First-principles data

Within VASP (PBE), hexagonal (2H) AlGa₃N₄ of thickness 10 µm and dopant concentration 1·10¹⁶ cm⁻³ is found to have a breakdown voltage of 1660 V, a critical breakdown field of 2.67 MV/cm, a log10 tunneling leakage at breakdown of -3.00 A/cm² and a field for an electron ionization rate of 10⁴ cm⁻¹ of 3.73 MV/cm.
the lithium barium iodide Li₂BaI₄ in P4/nbm, tetragonal was studied in hybrid DFT (HSE06), where its calculated E_g (direct) equals 4.98 eV.